First-principles data

formula, symmetry, case, method, result
PbCdSn2Se4, P2/m, "ε_[100] = +1.5%, uniaxial", r2SCAN+SOC, energy difference ΔE with respect to the unstrained lattice 0.993 meV/atom; uniaxial normal stress (compression negative) 0.795 GPa
CaHgI2, R-3m, +3% biaxial strain parallel to (11-20), rev-vdW-DF2, "energy difference ΔE with respect to the unstrained lattice 4.386 meV/atom; average in-plane normal stress (+ tensile, − compressive) 0.524 GPa"
BaSrPdAg, Amm2, +1% biaxial strain parallel to (001), PET-OMat-S (machine-learned potential), "energy difference ΔE with respect to the unstrained lattice 0.846 meV/atom; average in-plane normal stress (+ tensile, − compressive) 0.431 GPa"
YSc2In2N5, Cm, +4.5% biaxial strain parallel to (001), GGA-PBEsol, "energy difference ΔE with respect to the unstrained lattice 46.46 meV/atom; average in-plane normal stress (+ tensile, − compressive) 11.56 GPa"
Ba2BiNbO6, R-3, "(0001) in-plane biaxial strain of +2%, no out-of-plane cell relaxation", MS1, "energy difference ΔE with respect to the unstrained lattice 10.62 meV/atom; average in-plane normal stress (+ tensile, − compressive) 5.534 GPa"
Y2ScInN4, P4/mmm, -1.5% biaxial strain parallel to (001), DFT-LDA, "energy difference ΔE with respect to the unstrained lattice 8.063 meV/atom; average in-plane normal stress (+ tensile, − compressive) -6.598 GPa"
Al5As4Sb, I-4, -0.8% uniaxial strain along [001], GGA-PBEsol, energy difference ΔE with respect to the unstrained lattice 0.328 meV/atom; uniaxial normal stress (compression negative) -0.524 GPa
MgIn2GeN4, I-42m, -1.5% biaxial strain parallel to (100), DFT-LDA, "energy difference ΔE with respect to the unstrained lattice 3.729 meV/atom; average in-plane normal stress (+ tensile, − compressive) -2.923 GPa"